First-principles data

Crystal	System	Functional	Remark	¹¹⁵In quadrupolar coupling constant C_Q [MHz]	η (EFG)
amorphous InGaZnO4	In atom (with a share of the trapped electrons; neighbours O at 2.10, 2.30 and 2.34 Å; nearest metal In at 2.82 Å; 2.56 Å from the defect) at interstitial H (charge -1; as a hydroxyl; nearest metals In at 2.5 Å, In at 2.5 Å, In at 2.6 Å, Zn at 2.9 Å and Ga at 3.1 Å)	LAK on r2SCAN geometries	such values missed their lab check, which had only other elements; a learned potential made the glass; metals trap two of the electrons, and in HSE06 such forms are almost never as stable as charge +1; includes a lasting rearrangement of the glass	-410	0.16